Computed values

Formula & Symmetry & Case & Theory & Remark & Result \\
\hline
Ga3AlIn2P4As2 & C2 & - & r2SCAN meta-GGA & - & mean electron effective mass 0.11 electron masses \\
Co4LaCa & F-43m & neutral calcium on the lanthanum site (CaLa), 24-atom cell & r2SCAN+rVV10 & - & density of states within about 0.4 eV of the Fermi level 0.861 states/eV per atom; spin polarisation near the Fermi level -65.17 %; net spin moment of the cell 19.91 μB; largest spin moment on one atom 1.668 μB \\
TiTa4C5 (0 1 0) & Immm & 6.6 Å film & r2SCAN meta-GGA & - & surface energy 1.67 J/m² \\
MnTiBa2Se6 (10-10) & P-3m1 & 6.0 Å film & DFT (PBEsol) & not the ground state & density of states within about 0.2 eV of the Fermi level 0.295 states/eV per atom; spin polarisation near the Fermi level 1.92 %; largest spin moment on one atom 2.672 μB \\
NiTa2O6 & P42/mnm & Mg substituting for Ni, 1 in 4 & r2SCAN meta-GGA & - & net spin moment of the cell 6 μB; largest spin moment on one atom 1.691 μB \\
AcNaPo2 & R-3m & - & HSE03 & - & computed band gap 1.86 eV \\
Pt9Cr2Ti & P4/mmm & iron-for-chromium substitution (FeCr), 1 in 8 & r2SCAN meta-GGA & - & density of states within about 0.4 eV of the Fermi level 0.830 states/eV per atom; spin polarisation near the Fermi level 40.27 %; net spin moment of the cell 26.5 μB; largest spin moment on one atom 3.629 μB \\
MgSc2MnO6 & R-3 & - & HSEsol & - & net magnetic moment 0.30 μB per atom \\